DFT results

formula & symmetry & system & method & remark & M$_{tot}$ per cell [μ_B] & highest spin moment of any atom [μ_B] \\
\hline
Cd2HgZn3S6 & P3m1 & Cu substituting for Zn (site 1 of 3), 1 in 12 & DFT-r2SCAN & doubtful: the moment doesn't fit the electron count, so bands are partly filled on this k-mesh & 0.777 & 0.327 \\